First-principles data

We ran PET-MAD-S 1.6+D3(BJ) (machine-learned potential) on Mo3 S6 Se2 Ti1 (Cm, No. 8) and found that its lowest optical phonon at the zone centre (negative if imaginary) is 122.4 cm⁻¹.
When a (112̄0)-oriented film of tantalum carbide (about 8 Å thick, with niobium in place of the outermost tantalum) is calculated with GGA-PBE (remark: doubtful), the density of states within about 0.2 eV of the Fermi level is 0.382 states/eV per atom.